NaBaTiBiO6 in F-43m, +0.5% biaxial strain in the (001) plane
functional: HSE06 hybrid DFT
remark: doubtful: two programs disagree under PBEsol
computed E_g^dir: 2.294 eV